{"formula": "BeTm₂Si₃", "sg": "#69", "xc": "r²SCAN", "remark": "4f moments left out", "magnetization M [μ_B/atom]": 0.0}
{"formula": "Y2MnBBi", "sg": "P-1", "xc": "r²SCAN+rVV10", "remark": "the magnetic order is undecided", "magnetization M [μ_B/atom]": 0.0}
{"formula": "V₃Ti₉Ba₁₁KN₂₄", "sg": "#35", "xc": "r²SCAN", "magnetization M [μ_B/atom]": 0.0}
{"formula": "Ni₂CoFeGe₂", "sg": "#164", "xc": "r²SCAN", "magnetization M [μ_B/atom]": 0.0}
{"formula": "Co₄Mn₄C", "sg": "#139", "xc": "r²SCAN", "magnetization M [μ_B/atom]": 2.0}
{"formula": "SnPbBa", "sg": "#164", "xc": "r²SCAN+rVV10", "magnetization M [μ_B/atom]": 0.0}
{"formula": "Nb₂SeO₆", "sg": "#35", "xc": "r²SCAN+rVV10", "magnetization M [μ_B/atom]": 0.0}
{"formula": "TiNdTe₃", "sg": "#62", "xc": "HSE06+D3", "remark": "4f moments left out; the magnetic order is undecided", "magnetization M [μ_B/atom]": 0.2}
{"formula": "Ga₂RhV", "sg": "#129", "xc": "r²SCAN", "magnetization M [μ_B/atom]": 0.0}
{"formula": "CoGaNbS5", "sg": "P-3m1", "xc": "r²SCAN+rVV10", "remark": "the magnetic order is undecided", "magnetization M [μ_B/atom]": 0.1}
{"formula": "ordered Sc₀.₂In₀.₈N", "sg": "#216", "xc": "r²SCAN", "magnetization M [μ_B/atom]": 0.0}
{"formula": "WNbO₄", "sg": "#2", "xc": "r²SCAN", "magnetization M [μ_B/atom]": 0.0}
{"formula": "Bi₂Pb₂Pd₅CoSe₄", "sg": "#5", "xc": "GGA-PBEsol", "remark": "the magnetic order is undecided", "magnetization M [μ_B/atom]": 0.0}
{"formula": "Ir₃Mn₂B₂", "sg": "#65", "xc": "r²SCAN", "magnetization M [μ_B/atom]": 0.0}
{"formula": "NiLuO₃", "sg": "#62", "xc": "r²SCAN", "magnetization M [μ_B/atom]": 0.2}
{"formula": "NbAgSiS₄", "sg": "#10", "xc": "r²SCAN+rVV10", "magnetization M [μ_B/atom]": 0.0}